DFT results

crystal & method & remark & hole barrier from the first layer into the second [eV] \\
\hline
In$_{0.125}$Al$_{0.3125}$Ga$_{0.5625}$N/GaN heterojunction (substrate: GaN(10$\bar{1}$0)) & HSE06 + spin-orbit coupling & this method failed a lab check: barrier for holes & -0.025 \\